Simulation summary

HSE06 run on silicon(IV) oxide, Be interstitial migration, α-quartz, +2 charge state (remark: this method missed its lab check) finished: activation energy for migration along [0 0 1] = 0.50 eV
r2SCAN run on ordered Hf₀.₅Zr₀.₅O₂ in Pc, monoclinic, nearest-neighbor Sc_{Hf}–Sr_{Hf} pair, an ordered alloy (remark: the host may rearrange around Sc_Hf–Sr_Hf(+2); the host may rearrange around Sc_Hf–Sr_Hf(+1)) finished: (1+/2+) defect level above the top of the valence band = -0.22 eV